Calculated properties

[WC] Ni10SiGe (P-1) (remark: doubtful: it includes the strain energy of another functional's geometry): enthalpy of mixing ΔH_mix from the C2/m end members Ni5Si and Ni5Ge = 0.906 meV atom⁻¹